Calculated properties

Q: What does hybrid DFT (HSE06) give for SrMgBeAl₂N₄ in P2/m, No. 10?
A: The total magnetic moment per atom is 0.00 Bohr magnetons per atom.

Q: What does optB86b-vdW give for Ba₆O₅ in P4/mmm, No. 123?
A: The total magnetic moment per atom is 0.00 Bohr magnetons per atom.

Q: What does DFT (r2SCAN) give for Cd₂Ge₂AsP₃ in Pc, No. 7?
A: The total magnetic moment per atom is 0.00 Bohr magnetons per atom.

Task: estimate the DFT (r2SCAN) result for Sc₂BS in R3̄m, No. 166.
Answer: total magnetic moment per atom 0.00 Bohr magnetons per atom

Task: estimate the r²SCAN+rVV10 result for half-Heusler HfCoBi in F4̄3m, No. 216.
Answer: total magnetic moment per atom 0.00 Bohr magnetons per atom

Q: What does DFT (r2SCAN) give for GdSiBO₅ in P3₁, No. 144 (remark: the magnetic order is undecided)?
A: The total magnetic moment per atom is 0.88 Bohr magnetons per atom.

Q: What does DFT (r2SCAN) give for CuGeSi₃As₃ in Cm, No. 8?
A: The total magnetic moment per atom is 0.00 Bohr magnetons per atom.

Task: estimate the hybrid DFT (HSE06) result for TaW₂Re in Fm3̄m, No. 225.
Answer: total magnetic moment per atom 0.00 Bohr magnetons per atom

Task: estimate the r²SCAN+U result for ErCu3FeTi3O12 in R-3 (remark: 4f moments left out).
Answer: total magnetic moment per atom 0.10 Bohr magnetons per atom

Q: What does r²SCAN+rVV10 give for FeHfTe in F-43m?
A: The total magnetic moment per atom is 0.00 Bohr magnetons per atom.

Task: estimate the DFT (r2SCAN) result for Th₂Ir₃Al in R3̄m, No. 166.
Answer: total magnetic moment per atom 0.00 Bohr magnetons per atom

Task: estimate the DFT (r2SCAN) result for magnesium ditelluride in Pnnm, No. 58.
Answer: total magnetic moment per atom 0.00 Bohr magnetons per atom